DFT results

Crystal & Symmetry & System & Theory & Result \\
\hline
Al$_3$Ga$_3$InAs$_7$ & Cm, #8 & - & DFT (PBEsol) & mean atomic volume 24 A^3/atom \\
B1 InN & - & geometry optimized from Pmmn & PBE+D3 & electronic DOS in a window of about ±0.4 eV centered on the Fermi energy 0.043 states/eV per atom \\